Computed values

We ran PBEsol on Ag1 Al5 Ni4 (P4/mmm, tetragonal) and found that its E_f is -0.56 eV per atom.
When Pb3 Se2 Sn2 Te3 (R3m, rhombohedral) is calculated with r2SCAN, the E_f is -0.47 eV per atom.
We ran BEEF-vdW on S1 Se3 Sn2 (Fmm2, orthorhombic) and found that its E_f is -0.23 eV per atom.
When Ag4Ti2SeSTe4 (Cm) is calculated with PBEsol, the E_f is -0.34 eV per atom.
We ran HSE06 on Ta1 Ti1 W2 (F-43m, cubic) and found that its E_f is 0.01 eV per atom.
When Cd1 Mg1 S5 Zn3 (R3m, rhombohedral) is calculated with BEEF-vdW, the E_f is -0.95 eV per atom.
We ran optB88-vdW on Au2 In1 Si3 (P-4m2, tetragonal) and found that its E_f is 0.22 eV per atom.
We ran r2SCAN+rVV10 on HgMg3STe3 (P3m1) and found that its E_f is -0.92 eV per atom.
When Cd4 Mg1 Te5 (I-4m2, tetragonal) is calculated with optB86b-vdW, the E_f is -0.47 eV per atom.
When Pt2CuAg5 (I4/mmm) is calculated with r2SCAN+D3(BJ)-ATM+SOC, the E_f is 0.03 eV per atom.
We ran AM05 on Au1 Ni2 Pd1 Sn8 (I4/mmm, tetragonal) and found that its E_f is -0.25 eV per atom.
When K1 Sb1 Zn1 (P63/mmc, hexagonal) is calculated with HSE06, the E_f is -0.48 eV per atom.
When Li2 S3 Sc1 Se1 Y1 (Pm, monoclinic) is calculated with PET-OMat-S+D3(BJ) (machine-learned potential), the E_f is -1.90 eV per atom.
We ran SevenNet-l3i5 (machine-learned potential) on As1 Ga1 S3 Se1 (P1, triclinic) and found that its E_f is -0.24 eV per atom.
When As1 Br5 Cl1 Mg1 Rb1 (P1, triclinic) is calculated with LDA, the E_f is -1.42 eV per atom.
We ran LDA on Cs2SiP2 (Ibam) and found that its E_f is -0.63 eV per atom.
We ran LDA on Mo1 S2 Se2 Sn1 (P-6m2, hexagonal) and found that its E_f is -0.40 eV per atom.
When ZnAl2Se4 (zinc aluminum selenide) (P-42m, tetragonal) is calculated with r2SCAN+D3(BJ) (remark: doubtful: it includes the strain energy of another functional's geometry), the E_f is -0.97 eV per atom.
When N5 Ta4 V1 (P-6m2, hexagonal) is calculated with OFR2, the E_f is -1.37 eV per atom.
We ran TM on In2SbS (P4/mmm) and found that its E_f is -0.27 eV per atom.
When Cl2 Rb1 (C2/m, monoclinic) is calculated with PBEsol, the E_f is -1.41 eV per atom.
When Cd1 K2 O2 (I4/mmm, tetragonal) is calculated with MACE-MPA-0 (machine-learned potential), the E_f is -1.20 eV per atom.
We ran LDA on As4 Au1 In4 Sb1 (Imm2, orthorhombic) (remark: doubtful: it includes the strain energy of another functional's geometry) and found that its E_f is -0.06 eV per atom.
When NaAuCdSiS2Se2 (P1) is calculated with r2SCAN, the E_f is -0.68 eV per atom.